Simulation summary

compound; system; method; remark; result
amorphous InGaZnO4 generated with a cooling rate of 270 K/ps; "Ga atom (neighbours O at 1.88, 1.95, 1.99 and 1.99 Å; H at 1.68 Å; nearest metal Ga at 2.80 Å; 1.68 Å from the defect) at an O vacancy holding one H (charge -1; as H on metal; the missing O was bonded to 1 In, 1 Ga and 2 Zn; nearest metals Ga at 1.9 Å, In at 2.2 Å, Zn at 2.2 Å, Zn at 2.7 Å and Zn at 3.6 Å)"; LAK on r²SCAN geometries; "such values missed their lab check; a learned potential made the glass; it may ionize in a larger cell; metals trap two of the electrons, and in HSE06 such forms are almost never as stable as charge +1; the sign means little, as η is near 1"; "⁷¹Ga quadrupole coupling constant (C_Q) -7.8 MHz; EFG asymmetry parameter η 0.95"
amorphous Ga2O3; Ga atom (bonded to 4 O at 1.82 to 1.91 Å) (the higher in coupling of 2 such), defect-free, quenched sample 2; LAK on r²SCAN geometries; "such values missed their lab check; a learned potential made the glass"; ⁷¹Ga quadrupole coupling constant (C_Q) 22.1 MHz
indium gallium oxide (amorphous, 1 In per 1 Ga); "Ga atom (bonded to 6 O; 3.69 Å from the defect) at an O vacancy holding one H (charge +1; as H on metal; the missing O was bonded to 4 In; nearest metals In at 2.2 Å, In at 2.3 Å, In at 2.4 Å, In at 2.5 Å and In at 3.7 Å)"; LAK on r²SCAN geometries; "such values missed their lab check; a learned potential made the glass"; ⁷¹Ga quadrupole coupling constant (C_Q) 26.4 MHz
amorphous In-Ga-Zn oxide (In:Ga:Zn = 1:3:2); "Ga atom (bonded to 5 O; 1.99 Å from the defect) at an O vacancy holding one H (charge -1; as H on metal; the missing O was bonded to 1 Ga and 3 Zn; nearest metals Ga at 1.6 Å, Zn at 1.6 Å, Ga at 2.0 Å, Ga at 3.2 Å and Ga at 3.3 Å)"; HSE06 on r²SCAN geometries; "such values missed their lab check; a learned potential made the glass; it may ionize in a larger cell; metals trap two of the electrons, and in HSE06 such forms are almost never as stable as charge +1"; ⁷¹Ga quadrupole coupling constant (C_Q) -16.0 MHz
amorphous 1:1:2 indium-gallium-zinc oxide; "Ga atom (bonded to 5 O; 3.99 Å from the defect) at an O vacancy (charge 0; the missing O was bonded to 1 Ga and 2 Zn; nearest metals Ga at 1.5 Å, Zn at 1.6 Å, Zn at 2.0 Å, Zn at 3.5 Å and Zn at 3.6 Å)"; LAK on r²SCAN geometries; "such values missed their lab check; a learned potential made the glass"; ⁷¹Ga quadrupole coupling constant (C_Q) -21.3 MHz
amorphous 2:2:1 indium-gallium-zinc oxide; Ga atom (bonded to 5 O at 1.82 to 2.02 Å), melt-quench model no. 5, without defects; r2SCAN meta-GGA; "such values missed their lab check; a learned potential made the glass"; "⁷¹Ga quadrupole coupling constant (C_Q) -9.0 MHz; EFG asymmetry parameter η 0.38"
amorphous 2:1:1 indium-gallium-zinc oxide; "Ga atom (bonded to 5 O; 2.79 Å from the defect) at interstitial H (charge +1; as a hydroxyl; nearest metals In at 2.6 Å, Ga at 2.6 Å, In at 2.7 Å, Ga at 2.8 Å and In at 2.8 Å)"; HSE06 on r²SCAN geometries; "such values missed their lab check; a learned potential made the glass"; ⁷¹Ga quadrupole coupling constant (C_Q) 12.3 MHz
amorphous In-Ga oxide (In:Ga = 1:5); "Ga atom (bonded to 4 O; 3.89 Å from the defect) at interstitial H (charge +1; as a hydroxyl; nearest metals Ga at 2.3 Å, Ga at 2.4 Å, Ga at 2.5 Å, Ga at 2.8 Å and Ga at 3.4 Å)"; HSE06 on r²SCAN geometries; "such values missed their lab check; a learned potential made the glass; includes a lasting rearrangement of the glass"; ⁷¹Ga quadrupole coupling constant (C_Q) 10.8 MHz
amorphous 2:1:2 indium-gallium-zinc oxide; "Ga atom (bonded to 5 O; 3.28 Å from the defect) at an O vacancy (charge +2; the missing O was bonded to 1 In and 2 Ga; nearest metals Ga at 2.6 Å, In at 2.7 Å, Ga at 2.8 Å, Zn at 3.3 Å and Ga at 3.3 Å)"; HSE06 on r²SCAN geometries; "such values missed their lab check; a learned potential made the glass"; ⁷¹Ga quadrupole coupling constant (C_Q) 15.1 MHz
indium gallium oxide (amorphous, 3 In per 1 Ga); "Ga atom (bonded to 4 O; 3.82 Å from the defect) at an O vacancy (charge 0; the missing O was bonded to 2 In and 1 Ga; nearest metals Ga at 1.6 Å, In at 2.2 Å, In at 2.6 Å, Ga at 3.0 Å and In at 3.6 Å)"; LAK on r²SCAN geometries; "such values missed their lab check; a learned potential made the glass; the sign means little, as η is near 1"; ⁷¹Ga quadrupole coupling constant (C_Q) -10.9 MHz